Simulation summary

NaGaH4 [P21/c] by r2SCANh (remark: the crystal is unstable) → decomposition energy per H2 released -0.80 eV per molecule